First-principles data

An O atom (bonded to C, and to Zn of the surface) of intact adsorbed acetic acid on bare non-crystalline InGaZnO$_4$ (adsorption density 0.86 nm⁻²) was studied in r2SCAN ΔSCF on r2SCAN+rVV10 geometries (remark: its lab check passed, but had no case like this; one small patch, and a learned potential made the glass; at best metastable, as a reacted form is lower), where its O 1s XPS peak position on a binding-energy scale zeroed at the adsorbate-free surface's vacuum level and calibrated with one measured line equals 537.98 eV, its XPS chemical shift of O 1s from the substrate component equals 1.94 eV, its initial-state contribution to the O 1s core-level shift relative to the substrate peak equals 0.59 eV and its final-state term of ΔE$_B$(O 1s) relative to the substrate peak equals 1.35 eV. Within DFT (PBEsol), the band of the Si-O stretch of OH bonded to Hf and Si (mixed with the motion of the slab's own bonds; one mode per cell) at the reacting site after the step Hf-O-H* + SiCl4 → Hf-O-SiCl3* + HCl (earlier: HfCl4 binds at O-H and loses Cl as HCl, then H2O replaces the grafted group's Cl with OH, releasing HCl (three times)) on α-cristobalite SiO2(101) with 4.9 single silanols per nm² (1.6 nm² cell) (remark: not checked against measurements; a dipole slope is far from the other methods'; the product may have lower forms; rough, from few k-points) is found to have an IR intensity per cell summed over both in-plane directions of 250 km/mol.